Simulation summary

4H-SiC(000-1), with one F on each top C atom, etch step F(g) → F (on its neighbour Si), with the surface's C-Si parted (the first reaction of F• near the C-Si back bond of (*Si)3CF), 0.98 nm² cell by HSE06-D3(BJ)//r2SCAN+rVV10 with a ωB97M-V cluster correction (remark: r2SCAN+rVV10 missed its lab check on barriers; another bond may react more easily; on the hexagonally stacked one of this polytype's two terraces; semilocal DFT tends to lower or remove radicals' barriers) → forward activation barrier starting from the adsorbed reactant 0.20 eV, TS energy relative to separated reactants 0.18 eV
the aqueous cleavage of the Si-O bond of Si(CH3)(OH)2-OSiH3 (a cluster model of a low-k organosilicate) by H2O2 (keeping its O-O bond), 3 further explicit waters, etchant at 1 mol/L, associative path by LC-ωPBE-D3(BJ)/SMD//B3LYP-D4 (remark: this method missed its lab check; the change with temperature is unreliable) → log10 of the Eyring rate constant per bond (s⁻¹) at 80 °C and 1 M etchant -4.3